DFT results

formula	case	functional	remark	result
decomposition of N$_{2}$H$_{4}$* to NH$_{2}$NH* + H* over Rh(111) in the presence of coadsorbed cyclopentadienyl (Cp) at 1.3 nm⁻²	1.57 nm² cell	rev-vdW-DF2	-	N–H distance in the transition state, breaking bond 1.55 angstrom; absolute value of the transition-state imaginary frequency, frozen slab 841 cm^-1; net charge on the adsorbate at the saddle point (Bader partitioning) -0.03 e; ZPE difference between transition state and initial state -0.22 eV
reaction NH* + O* → OH* + N* on Si-terminated CoSi2(111) precovered with 9.9 N per nm²	1.12 nm² cell	rev-vdW-DF2	the surface itself rearranges; the program warned about an electronic state; the layer rearranges into a higher form than its reference, and a lower one may exist; may include a further rebuilding of the surface	N–H distance in the transition state, breaking bond 1.30 angstrom; TS H···O distance (bond formation) 1.32 angstrom; absolute value of the transition-state imaginary frequency, frozen slab 1305 cm^-1; net charge on the adsorbate at the saddle point (Bader partitioning) -2.81 e; ZPE difference between transition state and initial state -0.16 eV
reaction Mo((CH3)3CN)2(NH)* → Mo((CH3)3CNH)((CH3)3CN)N* on Mo/N-terminated β-Mo2N(001)	-	rev-vdW-DF2	-	N–H distance in the transition state, breaking bond 1.35 angstrom; TS N···H distance (bond formation) 1.42 angstrom; absolute value of the transition-state imaginary frequency, frozen slab 1724 cm^-1; net charge on the adsorbate at the saddle point (Bader partitioning) -1.22 e; ZPE difference between transition state and initial state -0.15 eV